[DFT (PBEsol)] InGaN₂ (space group R3m), +3% uniaxial strain along [0001]: mean transverse strain ε_trans = -0.669 %